DFT results

complexation equilibrium [Zn(H$_2$O)$_6$]²⁺ + H$_2$NSO$_3$⁻ ⇌ [Zn(H$_2$NSO$_3$)(H$_2$O)$_5$]⁺ + H$_2$O in water, ligand, in any protonation state: sulfamate / DLPNO-CCSD(T)/CBS//B3LYP-D4 plus ωB97M-V/SMD solvation with no outer waters (remark: the same calculation in ωB97M-V/SMD missed its lab check; the method's mean absolute error on like measurements is 9.5 log units) / log10 of the stability constant at 25 °C 1.9